Computed values

* HgZn4S3Te2 (space group Cm): r2SCAN meta-GGA hole eff. mass (directional harmonic avg.) 0.266 m0
* YNi₂Zn₄, thin film exposing the (100) face, ~10 Å thick, indexed on the ordered crystal's axes, outermost Zn replaced by Mg: HSE06 hybrid DFT theoretical energy band gap 0.00 eV
* ordered Zn₀.₂₅Cd₀.₇₅Se (space group P4̄3m), neutral vacant Se site, pure-element reservoirs, 32-atom supercell: DFT (PBEsol) defect formation energy 2.51 eV
* Zr3B4 (space group Immm), neutral Zr vacancy (12-fold site), 35-atom cell, B-rich: DFT (PBEsol) defect formation energy 4.58 eV